Na2Ni(SeO4)2·2H2O (space group P-1)
functional: r²SCAN+U
VB1–VB2 splitting in the spin channel of the VBM: 0.00 eV

Mn3Sr4O8Cl2 (space group I4/mmm)
functional: r²SCAN+U
VB1–VB2 splitting in the spin channel of the VBM: 0.69 eV

MoCuO4-III (space group P-1)
functional: DFT (r2SCAN)
VB1–VB2 splitting in the spin channel of the VBM: 0.14 eV

La2TiVS6 (space group P21/c)
functional: DFT (r2SCAN)
VB1–VB2 splitting in the spin channel of the VBM: 0.01 eV

NiNa3O3 (space group P-1)
functional: r²SCAN+U
VB1–VB2 splitting in the spin channel of the VBM: 0.05 eV

Ag2Mn(BO3)2 (space group R-3)
functional: r²SCAN+U
VB1–VB2 splitting in the spin channel of the VBM: 0.00 eV

NpGaBr4 (space group Imma)
functional: r²SCAN+rVV10
VB1–VB2 splitting in the spin channel of the VBM: 0.04 eV

PbMn2SnO8 (space group Cmmm)
functional: r²SCAN+U
VB1–VB2 splitting in the spin channel of the VBM: 0.24 eV